DFT results

crystal	symmetry	case	theory	remark	result
titanium germanide (TiGe)	Pnma, orthorhombic	oxygen interstitial defect (O<sub>i</sub>)	DFT-r2SCAN	-	single-atom oxygen binding energy in the host 1.64 eV; lattice volume expansion due to a single oxygen interstitial 9.5 Å^3; Δμ<sub>tot</sub> of the cell upon incorporation of a single O atom 0.00 μ_B
niobium vanadium germanide (Nb<sub>5</sub>VGe<sub>5</sub>)	I222, orthorhombic	oxygen interstitial defect (O<sub>i</sub>)	DFT-r2SCAN	-	single-atom oxygen binding energy in the host 2.13 eV; lattice volume expansion due to a single oxygen interstitial 9.8 Å^3; Δμ<sub>tot</sub> of the cell upon incorporation of a single O atom 0.16 μ_B
tetragonal Ba<sub>2</sub>YCu<sub>3</sub>O<sub>6</sub>	P4/mmm, tetragonal	native oxygen interstitial (O<sub>i</sub>)	DFT-r2SCAN	-	single-atom oxygen binding energy in the host 1.65 eV; lattice volume expansion due to a single oxygen interstitial 5.5 Å^3; Δμ<sub>tot</sub> of the cell upon incorporation of a single O atom 0.56 μ_B; abs(ΔV) for one added O atom 5.5 Å^3
Hf<sub>5</sub>Ge<sub>3</sub>B	P6<sub>3</sub>/mcm, hexagonal	oxygen interstitial defect (O<sub>i</sub>)	DFT-r2SCAN	-	single-atom oxygen binding energy in the host 2.13 eV; lattice volume expansion due to a single oxygen interstitial 10.8 Å^3; Δμ<sub>tot</sub> of the cell upon incorporation of a single O atom 0.00 μ_B
Nb8AlSb5	I422	interstitial O	DFT-r2SCAN	-	single-atom oxygen binding energy in the host 2.34 eV; lattice volume expansion due to a single oxygen interstitial 10.4 Å^3; Δμ<sub>tot</sub> of the cell upon incorporation of a single O atom 0.00 μ_B
Ba4CaLaFe6O16	P1	interstitial O	r2SCAN+U	-	single-atom oxygen binding energy in the host 0.20 eV; lattice volume expansion due to a single oxygen interstitial 4.4 Å^3; Δμ<sub>tot</sub> of the cell upon incorporation of a single O atom -0.01 μ_B; abs(ΔV) for one added O atom 4.4 Å^3
Hf-Mn-Ir compound Hf<sub>2</sub>MnIr	Amm2, orthorhombic	oxygen interstitial defect (O<sub>i</sub>)	DFT-r2SCAN	-	single-atom oxygen binding energy in the host 4.37 eV; lattice volume expansion due to a single oxygen interstitial 4.2 Å^3; Δμ<sub>tot</sub> of the cell upon incorporation of a single O atom -0.09 μ_B
niobium aluminum antimonide (Nb<sub>5</sub>AlSb<sub>2</sub>)	I4/mcm, tetragonal	oxygen interstitial defect (O<sub>i</sub>)	DFT-r2SCAN	-	single-atom oxygen binding energy in the host 2.25 eV; lattice volume expansion due to a single oxygen interstitial 9.1 Å^3; Δμ<sub>tot</sub> of the cell upon incorporation of a single O atom 0.00 μ_B
strontium calcium iron oxide (Sr<sub>5</sub>CaFe<sub>4</sub>O<sub>12</sub>)	Amm2, orthorhombic	native oxygen interstitial (O<sub>i</sub>)	r2SCAN+U	may include the filling of a band	single-atom oxygen binding energy in the host 0.48 eV
NbB	Pnma	interstitial O	DFT-r2SCAN	sensitive to the k-mesh	single-atom oxygen binding energy in the host 0.12 eV
iron indium tin oxide (FeIn<sub>2</sub>SnO<sub>6</sub>)	Ibca, orthorhombic	native oxygen interstitial (O<sub>i</sub>)	r2SCAN+U	-	single-atom oxygen binding energy in the host 0.55 eV; lattice volume expansion due to a single oxygen interstitial 2.1 Å^3; Δμ<sub>tot</sub> of the cell upon incorporation of a single O atom 0.00 μ_B; abs(ΔV) for one added O atom 2.1 Å^3
cesium titanium oxide (Cs<sub>18</sub>Ti<sub>4</sub>O<sub>17</sub>)	P-1, triclinic	native oxygen interstitial (O<sub>i</sub>)	DFT-r2SCAN	-	single-atom oxygen binding energy in the host 1.18 eV; lattice volume expansion due to a single oxygen interstitial 12.1 Å^3; Δμ<sub>tot</sub> of the cell upon incorporation of a single O atom 0.00 μ_B
Nb-W-Os compound Nb<sub>5</sub>WOs<sub>2</sub>	P-4m2, tetragonal	oxygen interstitial defect (O<sub>i</sub>)	DFT-r2SCAN	-	single-atom oxygen binding energy in the host 1.31 eV; lattice volume expansion due to a single oxygen interstitial 8.7 Å^3; Δμ<sub>tot</sub> of the cell upon incorporation of a single O atom 0.00 μ_B
Zr6SiSb2	P-62m	interstitial O	DFT-r2SCAN	-	single-atom oxygen binding energy in the host 4.02 eV; lattice volume expansion due to a single oxygen interstitial 6.9 Å^3; Δμ<sub>tot</sub> of the cell upon incorporation of a single O atom 0.00 μ_B
Hf<sub>5</sub>BSb<sub>3</sub>	P6<sub>3</sub>/mcm, hexagonal	oxygen interstitial defect (O<sub>i</sub>)	DFT-r2SCAN	-	single-atom oxygen binding energy in the host 2.43 eV; lattice volume expansion due to a single oxygen interstitial 16.1 Å^3; Δμ<sub>tot</sub> of the cell upon incorporation of a single O atom 0.00 μ_B
tetragonal Nb<sub>5</sub>Ge<sub>3</sub>	-	oxygen interstitial defect (O<sub>i</sub>)	MS2	in a cell of 16 atoms	single-atom oxygen binding energy in the host 1.80 eV; lattice volume expansion due to a single oxygen interstitial 10.1 Å^3